PBE+D3(BJ) predicts that a Zn-on-Al substitution (next to 1 Al and 3 S) in ordered AlSe₀.₅S₀.₅ (P6̄m2) (1 in 16) has a substitution energy of 1.1 eV.

PBE+D3(BJ) predicts that a Nb-on-W substitution (site 2 of 2) in W₂MoVS₈ (Pmm2) (1 in 4) has a substitution energy of -0.5 eV.

PBEsol predicts that a Fe-on-Ti substitution (site 2 of 2) in La₂Ti₂O₇ (Cmc2₁) (1 in 8) has a substitution energy of 6.2 eV.

LDA predicts that a Sb-on-In substitution (site 2 of 2) in InGa₂N₃ (P3m1) (1 in 6) (remark: doubtful: it includes the strain energy of another functional's geometry) has a substitution energy of 1.8 eV.

MACE-MPA-0 (machine-learned potential) predicts that a Sb-on-S substitution in LiScS₂ (R3̄m) (1 in 14) has a substitution energy of 3.6 eV.

r2SCAN+rVV10 predicts that an In-on-Zn substitution in Zn₃Al₂S₆ (R3) (1 in 9) (remark: doubtful: it includes the strain energy of another functional's geometry) has a substitution energy of 1.9 eV.

SevenNet-0 (machine-learned potential) gives an O-on-N substitution in ordered Hf₀.₅Zr₀.₅N (P6̄m2) (1 in 18) a substitution energy of -1.4 eV.

PBEsol gives Sb substituting for Si in MnP-type PdSi (Pnma) (1 in 16) a substitution energy of 1.1 eV.